DFT results

r2SCAN + SOC predicts that holes in La5GaSe8 (I-4) has a (S²σ/τ)_max at room temperature of 10 ×10¹⁰ W/(m K² s), a (S²σ/τ)_max at T = 600 K of 19 ×10¹⁰ W/(m K² s) and a (S²σ/τ)_max at T = 900 K of 24 ×10¹⁰ W/(m K² s). r2SCAN + SOC predicts that p-type carriers in tetragonal Zn2SiS4 (I-42m, No. 121) has a (S²σ/τ)_max at room temperature of 19 ×10¹⁰ W/(m K² s), a (S²σ/τ)_max at T = 600 K of 38 ×10¹⁰ W/(m K² s) and a (S²σ/τ)_max at T = 900 K of 47 ×10¹⁰ W/(m K² s). HSE06 + SOC gives p-type carriers in monoclinic GaAl2As3 (Cc, No. 9) a maximum PF/τ at room temperature with a Seebeck coefficient of at least 100 μV/K in magnitude of 8.3 ×10¹⁰ W/(m K² s) and a maximum PF/τ at 600 K with a Seebeck coefficient of at least 100 μV/K in magnitude of 31 ×10¹⁰ W/(m K² s). r2SCAN + SOC gives p-type carriers in tetragonal Ba3Sc2O6 (I4/mmm, No. 139) a (S²σ/τ)_max at room temperature of 7.4 ×10¹⁰ W/(m K² s), a (S²σ/τ)_max at T = 600 K of 21 ×10¹⁰ W/(m K² s) and a (S²σ/τ)_max at T = 900 K of 34 ×10¹⁰ W/(m K² s). r2SCAN + SOC gives conduction electrons in tetragonal Hf3Pt4Bi2Sb2 (I-42m, No. 121) (remark: The undoped crystal's own electrons and holes change the coefficient by 10 μV/K or more up to 10¹⁸ per cm³ at 600 K and up to 10¹⁹ at 900 K, and the second set's often at heavier doping and lower temperature too. Those values hang on the gap, and on giving electrons and holes the same relaxation time. HSE06 gives these bands a gap of 0.71 eV) a (S²σ/τ)_max at room temperature of 5.7 ×10¹⁰ W/(m K² s), a (S²σ/τ)_max at T = 600 K of 16 ×10¹⁰ W/(m K² s) and a (S²σ/τ)_max at T = 900 K of 28 ×10¹⁰ W/(m K² s). r2SCAN + SOC gives electrons in Zn(NO3)2 (R-3) (remark: The electrons are so heavy that they may hop rather than move in bands, which the calculation assumes) a (S²σ/τ)_max at room temperature of 6.3 ×10¹⁰ W/(m K² s), a (S²σ/τ)_max at T = 600 K of 7.5 ×10¹⁰ W/(m K² s) and a (S²σ/τ)_max at T = 900 K of 8.1 ×10¹⁰ W/(m K² s). HSE06 + SOC gives conduction electrons in rhombohedral Sr3(AsO4)2 (R-3m, No. 166) a (S²σ/τ)_max at room temperature of 2.6 ×10¹⁰ W/(m K² s), a (S²σ/τ)_max at T = 600 K of 7.3 ×10¹⁰ W/(m K² s) and a (S²σ/τ)_max at T = 900 K of 13 ×10¹⁰ W/(m K² s). r2SCAN + SOC gives p-type carriers in rhombohedral Bi2Se2S (R3m, No. 160) (remark: The undoped crystal's own electrons and holes change the coefficient by 10 μV/K or more up to 10¹⁸ per cm³ at 300 K, up to 10¹⁹ at 600 K and up to 10²⁰ at 900 K, and the second set's often at heavier doping and lower temperature too. Those values, of which some even have their sign reversed, hang on the gap, and on giving electrons and holes the same relaxation time. r2SCAN usually makes a gap too narrow. HSE06 gives these bands a gap of 0.38 eV) a (S²σ/τ)_max at room temperature of 18 ×10¹⁰ W/(m K² s), a (S²σ/τ)_max at T = 600 K of 45 ×10¹⁰ W/(m K² s) and a (S²σ/τ)_max at T = 900 K of 79 ×10¹⁰ W/(m K² s). HSE06 + SOC predicts that electrons in SrZnPF (P4/nmm) has a maximum PF/τ at 900 K with a Seebeck coefficient of at least 100 μV/K in magnitude of 17 ×10¹⁰ W/(m K² s). HSE06 + SOC predicts that conduction electrons in rhombohedral Mg2ScSbO6 (R3, No. 146) has a maximum PF/τ at room temperature with a Seebeck coefficient of at least 100 μV/K in magnitude of 2.8 ×10¹⁰ W/(m K² s) and a maximum PF/τ at 600 K with a Seebeck coefficient of at least 100 μV/K in magnitude of 7.7 ×10¹⁰ W/(m K² s). HSE06 + SOC gives p-type carriers in monoclinic SrSiN2 (P21/c, No. 14) a maximum PF/τ at room temperature with a Seebeck coefficient of at least 100 μV/K in magnitude of 10 ×10¹⁰ W/(m K² s). r2SCAN + SOC predicts that holes in AgAsS2 (R-3) has a (S²σ/τ)_max at room temperature of 25 ×10¹⁰ W/(m K² s), a (S²σ/τ)_max at T = 600 K of 35 ×10¹⁰ W/(m K² s) and a (S²σ/τ)_max at T = 900 K of 39 ×10¹⁰ W/(m K² s).